Task: estimate the transition-state theory on r2SCAN+rVV10 (no better than guessing on published processes) result for the initial uptake of bis(acetylacetonato)dioxomolybdenum with no inhibitor on amorphous WO3 with 4.1 OH per nm² (a model of tungsten's native oxide) versus amorphous Si3N4 with 4.3 NH2 and 4.3 NH per nm² (precursor supplied at 10 Pa) (remark: this method missed its lab check on sticking probabilities; first steps on ideal surfaces, not a film's selectivity; one patch of a glass that a learned potential made; the limits are for a further step that takes 1 s or no time; the slab has a lower form; this approach missed its lab check on selectivity; uptake on Si3N4 may be too low; uptake on oxidised W is rough).
Answer: lower-bound log₁₀ uptake-rate ratio, oxidised W/Si₃N₄, at 150 °C -10.7, lower-bound log₁₀ uptake-rate ratio, oxidised W/Si₃N₄, at 250 °C -9.1, lower-bound log₁₀ uptake-rate ratio, oxidised W/Si₃N₄, at 350 °C -7.9, upper limit of log10 of the uptake rate on oxidised W over that on Si₃N₄ at 150 °C 1.2, upper limit of log10 of the uptake rate on oxidised W over that on Si₃N₄ at 250 °C -0.3 and upper limit of log10 of the uptake rate on oxidised W over that on Si₃N₄ at 350 °C -0.5